First-principles data

Compound & System & Method & Remark & Result \\
\hline
reaction Ir(MeCp)(cod)* → Ir(cyclo[C(CH2)CHCHCHCH])(cod)* + H* on Ir(211) precovered with 7.7 NH per nm² & 1.82 nm² cell, cod: 1,5-cyclooctadiene & RPBE//rev-vdW-DF2 & the reactant is unbound in this method, so this means little & activation barrier relative to the adsorbed reactant 1.46 eV \\
hexagonal MoS2 (2H, P63/mmc) with 6.25% F occupancy of the S site (2.3×10²¹ F atoms/cm³) & bulk layered material, dopants in the neutral charge state, periodically repeated, pristine-host r2SCAN+rVV10 cell, Cs (m) point symmetry at the dopant site, without SOC & HSE06 on r2SCAN+rVV10 geometries & not checked against measurements; another form is close in energy, and other methods may prefer it; other states lie between the host-like edges & theoretical doping-induced band gap change between the host-like band edges 0.066 eV; theoretical energy gap between the highest occupied and lowest unoccupied bands of the doped cell on the k-point mesh 1.124 eV \\
pristine β-Si3N4(0001) & surface Si atom (bonded to 3 N, and to C of the adsorbate; 0.2 Å below the adsorbate-free surface's top heavy atom) beside intact adsorbed AlMe2(OiPr), surface coverage 0.67 nm⁻² & r2SCAN ΔSCF on r2SCAN+rVV10 geometries & its lab check passed, but had no case like this; the surface is metastable, as it has a lower form; at best metastable, as a reacted form is lower & binding energy Eb of the silicon 2p3/2 level with respect to the vacuum level of the surface without adsorbates (calibrated to one measured line) 106.45 eV; XPS chemical shift of Si 2p3/2 from the substrate component -0.36 eV; Si 2p3/2 XPS shift due to initial-state effects, measured from the substrate's own peak -0.38 eV; Si 2p3/2 core-level shift from the substrate line (final-state part only) 0.02 eV \\
the reaction SiH3Cl* → SiH2Cl* + H* on Si-terminated Mo3Si(110) precovered with 8.9 Cl per nm² & 1.35 nm² cell & rev-vdW-DF2 & this method missed its lab check on clean surfaces' barriers; the saddle has no imaginary mode on a rigid slab; the layer rearranges into a higher form than its reference, and a lower one may exist; DFT didn't follow the whole path; it binds differently on the clean surface & change in transition-state energy from the clean surface, with both energies relative to the gas 2.27 eV \\
In-N bond breaking by HBr(aq) in InN modeled as an In(OH)2(H2O)-NH2 cluster & extra explicit H2O: 3, etchant: 1 mol/L, preassociated, pathway: metal binds incoming ligand first & r2SCAN-D4/SMD//B3LYP-D4 & this method missed its lab check; includes the metal's uptake of water; the metal may hold too few waters & Gibbs free energy of the reactant complex relative to the separated reactants at 25 °C -65.3 kJ/mol; relative Gibbs energy ΔG of the intermediate (bond uncleaved, incoming non-water group bound to the metal, 25 °C, separated reactants as zero) -81.2 kJ/mol; Gibbs free energy of the product complex relative to the separated reactants at 25 °C -63.8 kJ/mol \\
amorphous indium gallium zinc oxide with an atomic ratio of In:Ga:Zn = 3:2:1 & O atom (neighbours Ga at 1.89 Å (which has 4 O), Zn at 1.93 Å (4 O), In at 2.09 Å (6 O)), pristine, quenched model 5, 1 eV broadening, energies calibrated against the measured ZnO peak & LAK with a full core hole on r2SCAN geometries & not checked against measurements; a learned potential made the glass & σ_peak (O K-edge absorption, 1st of 3 peaks) 0.99 Mb; O K-edge XAS intensity at the top of peak 2 of 3 (as a cross section) 0.78 Mb; O K-edge absorption cross section at the 3rd of 3 peaks 0.59 Mb \\
AlCl3 on Al-precovered (14.9 nm⁻²), Al-terminated RuAl(100) & periodic surface cell of 1.07 square nanometres & rev-vdW-DF2 & the layer is metastable & Δφ on adsorption 0.90 eV; maximum harmonic vibrational wavenumber of the adsorbate 517 1/cm \\
bare rutile SnO2(110) after adsorption of 4.7 H per nm² & in-plane supercell area: 1.29 nm2 & r2SCAN+rVV10 & a rebuilt layer, which a real surface needn't reach; electrons probably enter the slab's conduction band, so it's sensitive to the cell and method; from a provisional projection; sensitive to the slab's thickness & mean ICOHP for H-O pairs where the added H binds to 1 O -9.22 eV; average H–O ICOBI of added H atoms coordinated to 1 O 0.79 \\
polar orthorhombic ZrO2 (space group Pca2_1) with 6.25% of the cations replaced by Ba and 12.5% by Nb & zero pressure, one Zr26Nb4Ba2O64 SQS & r2SCAN+rVV10 & - & ⟨Z*⟩ of Nb 6.25 e; ⟨Z*⟩ of Zr 5.43 e; ⟨Z*⟩ of Ba 2.88 e; ⟨Z*⟩ of O -2.69 e \\
corundum (Al2O3) & Al-site Ni, charge -1, spin 1, about C3 symmetry, nucleus: Al with 6 O at 1.83 to 2.01 Å, 2.76 Å from the atom with the most spin, mean of 3 alike & PBEsol on HSE06 geometries & the isotropic part lacks core polarization & ²⁷Al isotropic hyperfine coupling constant -2.06 MHz; ²⁷Al dipolar hyperfine coupling b (A∥ = a_iso + 2b) 0.80 MHz \\
zincblende BAs & As-on-B antisite, spin state with total moment 1 μB for defect charge +1 and 0 μB for defect charge 0 & HSE06 hybrid DFT & such values missed their lab check & relaxation energy in charge state +1, from the equilibrium geometry of charge state 0 0.06 eV; Huang–Rhys factor for lattice relaxation after the charge-state change 0 → +1, evaluated in charge state +1 1.8; effective phonon energy at charge +1, +1/0 configuration coordinate 32 meV; relaxation energy in charge state 0, from the equilibrium geometry of charge state +1 0.06 eV; Huang–Rhys factor for lattice relaxation after the charge-state change +1 → 0, evaluated in charge state 0 1.8; effective phonon energy at charge 0, +1/0 configuration coordinate 31 meV \\
the reaction RuCl2(CO)3* → RuCl(CO)3* + Cl* on Ru/Si-terminated CsCl-type RuSi(110) precovered with 6.2 CH3 per nm² & 0.97 nm² cell & harmonic transition-state theory on rev-vdW-DF2 & this method missed its lab check on clean surfaces' barriers; the surface itself rearranges; the layer rearranges into a higher form than its reference, and a lower one may exist; an adsorbed state may be short-lived; the barrier may be too high, as the path starts above the reactants' lowest state; the saddle has no imaginary mode on a rigid slab; may be too fast, as any rise to the separated fragments isn't counted & log10 of the forward rate constant in s⁻¹ at 200 °C 4.6; log10 of the forward rate constant in s⁻¹ at 300 °C 6.0; log10 of the forward rate constant in s⁻¹ at 400 °C 7.0 \\